[r²SCAN] orthorhombic CsSeH [Pnna], (0 0 1) slab: IE (semilocal DFT) = 4.38 eV, EA (semi-local DFT) = 0.94 eV
[r²SCAN] orthorhombic PaCa2N3 [Cmcm]: incompressibility = 90 GPa
[r²SCAN] hexagonal V2MnSe3 [P63/mcm]: calculated density = 5.75 g/cm^3, energy relative to competing phases = 14 meV/atom, cohesive energy = 4.37 eV per atom
[HSE06] NaLi4Mg4Zn6Al5Te20 [I-4]: bandgap calculated with spin–orbit coupling (SOC) = 2.44 eV
[r²SCAN+U] monoclinic TiNi2Si2O8 [P21], element: O: formation energy of a surface O vacancy = 4.82 eV
[r²SCAN+U] rhombohedral Mn3NiMgO8 [R-3m]: calculated density = 4.47 g/cm^3, energy relative to competing phases = 43 meV/atom
[r²SCAN+rVV10] Ag2CdSnSe2S2 [C2], (011) surface: surface formation energy = 0.5 J m-2
[r²SCAN+rVV10] CsRbHf4Zr4N10 [Pmma]: net magnetic moment μ = 0.0 μ_B/atom